{"compound": "alpha-aluminum oxide", "space_group": "R-3c, rhombohedral", "system": "silicon on the oxygen site, charge +4, Si relaxed off the site, like an interstitial beside a vacancy, no free-carrier scattering, 1e20 defects/cm³", "method": "HSE06 (partly with r²SCAN force constants) + T-matrix and Boltzmann transport", "remark": "the same calculation in r2SCAN missed its lab check on dopants that give free carriers; the defect's scattering is probably a little low", "mode-averaged phonon-defect scattering rate at ν = 2 THz [ns⁻¹]": 4.0, "mode-averaged phonon-defect scattering rate at ν = 3 THz [ns⁻¹]": 29, "mode-averaged phonon-defect scattering rate at ν = 4 THz [ns⁻¹]": 240, "mode-averaged phonon-defect scattering rate at ν = 6 THz [ns⁻¹]": 340, "mode-averaged phonon-defect scattering rate at ν = 8 THz [ns⁻¹]": 290, "mode-averaged phonon-defect scattering rate at ν = 12 THz [ns⁻¹]": 290}
{"compound": "diamond cubic silicon", "system": "substitutional tantalum, charge -1, 2 unpaired electrons", "method": "r²SCAN + T-matrix", "remark": "not checked against measurements; leaves out scattering by the defect's spin or reorientation", "resonance frequency for phonon scattering [THz]": 2.1}
{"compound": "hexagonal gallium(III) nitride", "system": "aluminum interstitial defect, charge +3", "method": "hybrid DFT (HSE06)", "nearest-neighbor Al–N distance (3 N atoms) [Å]": 1.88, "Al–N bond-stretching stiffness for each of the 3 N atoms closest to Al [eV/Å²]": 9.0, "nearest-neighbor Al–Ga distance (3 Ga atoms) [Å]": 2.42, "Al–Ga bond-stretching stiffness for each of the 3 Ga atoms closest to Al [eV/Å²]": 8.6, "4th to 6th shortest Al–N interatomic distance [Å]": 2.50, "Al–N stretching force constant for the 4th to 6th nearest N atoms [eV/Å²]": -2.6}
{"compound": "gaseous PdO⁺", "system": "quartet, cation of: palladium monoxide", "method": "ωB97X-D3(BJ)", "Pd-O internuclear distance [Å]": 1.779}
{"compound": "aqueous cleavage of the Si-O bond of Si(OH)2-O in the ring Si(OH)2O(SiH2O)4 (a cluster model of SiO2) by F⁻", "system": "3 further explicit waters, etchant at 1 mol/L, associative path", "method": "ωB97M-V/C-PCM//B3LYP-D4", "remark": "this method missed its lab check; the change with temperature is unreliable", "base-10 logarithm of the per-bond Eyring rate in s⁻¹ at 80 °C and an etchant concentration of 1 mol L⁻¹": 4.0}
{"compound": "TaNF(a) → TaF(a) + N(a) step on an ε-TaN(10-11) slab terminated by N", "method": "optB88-vdW//rev-vdW-DF2", "remark": "this method puts whole depositions too far uphill", "ΔrE for separately adsorbed species [eV]": 0.90}
{"compound": "free pair of neutral silicon and rubidium atoms", "system": "lowest electronic state found, spin-unrestricted", "method": "scalar-relativistic Hartree-Fock", "remark": "unlike r2SCAN's", "difference between the numbers of majority- and minority-spin electrons at 0.7 Å": 5, "difference between the numbers of majority- and minority-spin electrons at 0.8 Å": 5}
{"compound": "oxygen vacancy (V_O) close to the interface between amorphous Al2O3 and amorphous InGaZn4O7", "system": "0.2 Å into the amorphous InGaZn4O7 from interface 2, total charge +1, reaction: H in the O vacancy → the vacancy + H on a nearby anion", "method": "HISS", "remark": "one path at one site in one model; may include a change elsewhere in the stack; the end differs between HSE06 and r2SCAN; not checked against measurements", "reverse barrier [eV]": 2.20, "energy difference between final and initial states, E_f − Ei [eV]": -0.39}
{"compound": "indium gallium zinc oxide", "space_group": "R3m, rhombohedral", "system": "lithium on the indium site, ordered model, charge -2, no free-carrier scattering, 1e20 defects/cm³", "method": "HSE06 (partly with r²SCAN force constants) + T-matrix and Boltzmann transport", "remark": "the same calculation in r2SCAN missed its lab check on dopants that give free carriers; the defect's scattering is probably a little low; the real, disordered material conducts heat much less well; rough, as an atom is too loosely held to be harmonic", "in-plane (⊥ c) lattice thermal conductivity at 300 K [W/m-K]": 21.0, "lattice contribution to the thermal conductivity in the c direction at 300 K [W/m-K]": 16.6}
{"compound": "gas-phase reaction NbCl4(SMe) → NbCl4 + SMe", "method": "a collision-limit estimate on ωB97M(2)//PBE0-D3(BJ)", "remark": "not checked against measurements", "log10 of an upper bound on the high-pressure rate constant in s⁻¹ at 200 °C": -4.1, "log10 of an upper bound on the high-pressure rate constant in s⁻¹ at 300 °C": -0.1, "log10 of an upper bound on the high-pressure rate constant in s⁻¹ at 400 °C": 2.6}
{"compound": "clean W(110) surface", "system": "reaction Mo(C6H6)2 → C12H11Mo* + H* (by C-H scission) at a full inhibitor layer of acetic acid (bound by AcOH → C2H3O2* + ½ H2; 7.4 per nm²), 1.48 nm² cell, gas at 10 Pa", "method": "transition-state theory on rev-vdW-DF2//r²SCAN+rVV10", "remark": "not checked against measurements; from a constrained structure, not a true saddle; the inhibitors move aside, over an unknown barrier; with estimated vibrations", "log10 k_fwd (k_fwd in s⁻¹, adsorbed reactant) at 250 °C": -53.1}
{"compound": "the gas-phase dissociative ionization e⁻ + MoCl4(NH2) → MoCl4 + NH2⁺ + 2 e⁻", "method": "CCSD(T)//ωB97X-D3(BJ)", "remark": "not checked against measurements; some of this molecule's thresholds have a large triples correction", "thermodynamic threshold (T = 0 K) [eV]": 13.37}
{"compound": "the reaction HF* + O* → OH* + F* on Rh(111)", "method": "rev-vdW-DF2", "remark": "this method missed its lab check; a lower minimum lies just before the saddle; the top lies below the separated reactants or products", "barrier height from the separately adsorbed reactants [eV]": 0.05}
{"compound": "C", "space_group": "Fd-3m", "system": "interstitial B, neutral, 1 unpaired electron", "method": "r²SCAN + T-matrix and Boltzmann transport", "remark": "this method missed its lab check; leaves out scattering by the defect's spin or reorientation", "lattice thermal conductivity at 300 K for a defect concentration of 1 × 10¹⁷ cm⁻³ [W/m-K]": 2330, "lattice thermal conductivity at 300 K for a defect concentration of 1 × 10¹⁸ cm⁻³ [W/m-K]": 2190, "kL (300 K, defect conc. 1e19 cm⁻³) [W/m-K]": 1540, "phonon thermal conductivity at 300 K and a defect density of 1 × 10²⁰ cm⁻³ [W/m-K]": 658, "phononic thermal conductivity at 300 K with 1 × 10²¹ defects per cubic centimetre [W/m-K]": 237}
{"compound": "amorphous WO3 with 4.1 OH per nm² (a model of tungsten's native oxide)", "system": "reaction O-H* + Mo(NtBu)2(NMe2)2 → O-Mo(NtBu)2(NMe2)* + HNMe2 (Mo(NtBu)2(NMe2)2 = bis(tert-butylimido)bis(dimethylamido)molybdenum), 1.46 nm² cell", "method": "HSE06-D3(BJ)//r²SCAN+rVV10", "remark": "not checked against measurements; a structure isn't fully relaxed; one patch of a glass that a learned potential made; other bonds change too; the product isn't quite the equation's", "energy change of reaction from isolated reactants to adsorbed products [eV]": -3.24}
{"compound": "CH2OH* dissociation into CH2* and OH* on the Ni/Si-terminated NiSi(111) surface", "method": "harmonic transition-state theory on rev-vdW-DF2", "remark": "this method missed its lab check on barriers", "log₁₀ of the forward rate constant kf (s⁻¹) at 200 °C": 6.9, "log₁₀ of the forward rate constant kf (s⁻¹) at 300 °C": 8.0, "log₁₀ of the forward rate constant kf (s⁻¹) at 400 °C": 8.8, "log₁₀(k_−1/s⁻¹), reverse step, per site with θ = 1 for each reacting adsorbate, T = 300 °C": -7.0}